Calculated properties

r²SCAN+rVV10 predicts that TcRb3Cl7 [No. 8] has a hole mass (along b) of 11 m_e and a hole mass (at 6° from a) of 23 m_e.
DFT-r2SCAN predicts that Tm2H4S [R-3m] has a hole mass (in the ab plane) of 0.099 m_e and a hole mass (along c) of 1.4 m_e.
DFT-r2SCAN predicts that A-type terbium(III) oxide has a hole mass (in the ab plane) of 1.8 m_e and a hole mass (along c) of 0.76 m_e.
r²SCAN+rVV10 predicts that GaLaBaSe4 [No. 11] has a hole mass (along b) of 0.21 m_e, a hole mass (at 9° from a) of 2.3 m_e and a hole mass (at 9° from the normal to the ab plane) of 3.5 m_e.
r²SCAN+rVV10 predicts that Zr2TeS3 [C2/m] has a hole mass (along b) of 0.11 m_e, a hole mass (at 2° from c) of 0.32 m_e and a hole mass (at 2° from the normal to the bc plane) of 12 m_e.
DFT-r2SCAN predicts that In2Pr2BaO7 [No. 136] has a hole mass (in the ab plane) of 0.66 m_e.
r²SCAN+rVV10 gives C12H14N2O4SZn [No. 2] a hole mass (along a) of 4.5 m_e.
DFT-r2SCAN gives CuAg3O2 [No. 166] a hole mass (in the ab plane) of 1.2 m_e and a hole mass (along c) of 0.36 m_e.
DFT-r2SCAN predicts that TlSbS2O8 [No. 147] has a hole mass (in the ab plane) of 14 m_e and a hole mass (along c) of 12 m_e.
r²SCAN+rVV10 gives ammonium sulfate ((NH4)2SO4) [No. 62] a hole mass (along c) of 26 m_e, a hole mass (along a) of 26 m_e and a hole mass (along b) of 32 m_e.
DFT-r2SCAN predicts that MnCr2HfS6 [R3] has a hole mass (in the ab plane) of 2.1 m_e and a hole mass (along c) of 1.1 m_e.
r²SCAN+rVV10 gives C16H14CoN8 [No. 14] a hole mass (along c) of 1.1 m_e.
DFT-r2SCAN gives GaZnFrF6 [No. 74] a hole mass (along a) of 1.0 m_e, a hole mass (along c) of 4.6 m_e and a hole mass (along b) of 5.8 m_e.
DFT-r2SCAN predicts that KLi2BN2 [I4/mmm] has a hole mass (in the ab plane) of 2.6 m_e and a hole mass (along c) of 0.65 m_e.
DFT-r2SCAN gives Na2ZnSi2O6 [Fdd2] a hole mass (along a) of 7.9 m_e, a hole mass (along b) of 12 m_e and a hole mass (along c) of 13 m_e.
DFT-r2SCAN predicts that CaCrO4·H2O [No. 61] has a hole mass (along c) of 8.8 m_e, a hole mass (along b) of 11 m_e and a hole mass (along a) of 18 m_e.